Simulation summary

crystal & symmetry & case & method & defect formation energy [eV] \\
\hline
ordered TiTa$_{0.5}$Nb$_{0.5}$Al$_6$ & Pmmm & neutral tantalum-on-aluminum antisite (site 1 of 6), 32-atom cell, chemical potentials of the pure elements & r²SCAN & 0.86 \\